First-principles data

Sr2ZnSb2 in Ibam, Te substituting for Sb, 1 in 12
functional: optB88-vdW
remark: doubtful: it includes the strain energy of another functional's geometry
substitutional energy: -0.66 eV

SrMg2InGe in No. 107, Mg-site Au, 1 in every 10 substituted
functional: DFT-PBEsol
substitutional energy: -0.37 eV

RhTaO4 in No. 13, Rh-site Pt, 1 in every 4 substituted
functional: r²SCAN+rVV10
substitutional energy: 2.11 eV

Sc3S4 in No. 2, S-site Te (5-fold site), 1 in every 16 substituted
functional: DFT-PBEsol
substitutional energy: 1.92 eV

La2Pd3AuP4 in No. 21, P-site As (site 2 of 3), 1 in every 12 substituted
functional: PET-OMat-S (machine-learned potential)
substitutional energy: 0.26 eV

Cu2ZnGeTe4 in I-42m, Ir substituting for Cu, 1 in 8
functional: DFT-r2SCAN
substitutional energy: 1.66 eV

Pt2Al3 in No. 164, Pt-site Sc, 1 in every 18 substituted
functional: DFT-r2SCAN
substitutional energy: 3.93 eV

MgHf2Ni9 in No. 123, Hf-site Zr, 1 in every 8 substituted
functional: SCAN+rVV10
remark: doubtful: it includes the strain energy of another functional's geometry
substitutional energy: 0.37 eV